Calculated properties

With r2SCAN with HSE06 band edges, we obtain for Ge on As's site in Mg3As2 (Ia-3) (site 8a at 0 0 0) a FWHM at 300 K of the luminescence from electron capture by a centre of charge 0 of 0.33 eV.